Task: estimate the PET-OMAD-S (machine-learned potential) result for vanadium on the W site in Nb-W-Mo compound Nb3WMo4 (P4/mmm) (1/4 substitution).
Answer: energy of substitution -0.09 eV

Task: estimate the r2SCAN meta-GGA result for the Se_P defect in a sheet of LiAlP2S6 (1/8 substitution) (remark: doubtful: it includes the strain energy of another functional's geometry).
Answer: energy of substitution 3.45 eV

Task: estimate the r2SCAN meta-GGA result for Ta substituting for Nb (next to 6 Mo, 6 Nb and 2 W) in Nb5W2Mo5 (C2/m) (1 in 15).
Answer: energy of substitution -0.09 eV

Q: What does r2SCAN meta-GGA give for the Tl_Al defect in Pt-Pd-Al compound Pt4Pd3Al (C2/m) (1/4 substitution)?
A: The energy of substitution is 2.80 eV.

Task: estimate the rVV10 result for the Te_Se defect in lanthanum bismuth selenide (La3BiSe2) (P-3m1) (1/8 substitution) (remark: doubtful: it includes the strain energy of another functional's geometry).
Answer: energy of substitution 0.86 eV

Q: What does PET-OMat-S (machine-learned potential) give for Sb substituting for Bi (site 1 of 2) in La8SnBi4Te3 (R-3m) (1 in 8)?
A: The energy of substitution is -0.45 eV.

Q: What does SG4 give for the Pb_Ag defect in Sr-La-Ag-Al compound SrLa2Ag2Al7 (C2/m) (1/6 substitution) (remark: doubtful: it includes the strain energy of another functional's geometry)?
A: The energy of substitution is 0.84 eV.

Task: estimate the r²SCAN+rVV10 result for the Al_Ni defect (8-fold site) in hafnium iridium nickel silicide (Hf2IrNi3Si4) (P-4m2) (1/12 substitution).
Answer: energy of substitution 0.77 eV

Task: estimate the vdW-DF3-opt1 result for the Te_I defect (site 2 of 2) in indium tin iodide (InSnI3) (Cmcm) (1/18 substitution) (remark: doubtful: it includes the strain energy of another functional's geometry).
Answer: energy of substitution 1.68 eV

Task: estimate the MACE-MPA-0 (machine-learned potential) result for the Mo_Ta defect (site 2 of 2) in tantalum niobium phosphide (TaNbP2) (C2) (1/9 substitution).
Answer: energy of substitution 0.58 eV

Task: estimate the r2SCAN meta-GGA result for the Mo_Nb defect (14-fold site) in Ta-Nb-Fe compound Ta3Nb4Fe (P4/mmm) (1/16 substitution) (remark: doubtful: it includes the strain energy of another functional's geometry).
Answer: energy of substitution 0.17 eV

Q: What does SevenNet-0 (machine-learned potential) give for the Te_B defect in AlB2-type hafnium diboride (1/16 substitution)?
A: The energy of substitution is 5.63 eV.

Q: What does PBEsol+D3(BJ) give for the Cl_Te defect (next to 1 Cd, 2 Hg and 1 Mg) in magnesium cadmium mercury telluride (MgCd2HgTe4) (Pm) (1/16 substitution) (remark: doubtful: it includes the strain energy of another functional's geometry)?
A: The energy of substitution is -0.37 eV.

Task: estimate the HSE06 hybrid DFT result for the Se_As defect in SC16 gallium arsenide (1/16 substitution) (remark: doubtful: it includes the strain energy of another functional's geometry).
Answer: energy of substitution 0.22 eV

Q: What does DFT (PBEsol) give for the Zn_Ga defect (site 2 of 2) in silver gallium selenide (AgGa2Se4) (I-4) (1/10 substitution)?
A: The energy of substitution is 0.87 eV.

Task: estimate the r2SCAN meta-GGA result for the Te_Cu defect in wurtzite-stannite Cu2CdSiSe4 (1/8 substitution).
Answer: energy of substitution 2.34 eV